First-principles data

Crystal	Symmetry	Theory	C44 [GPa]	νH	Isotropic aggregate VP [km/s]	Polycrystalline transverse sound velocity [km/s]	Elastic-constant Debye temperature TD [K]
Pt3Hf2Mg2	R-3m	MACE-MPA-0 (machine-learned potential)	39.96	0.334	3.630	1.814	226.2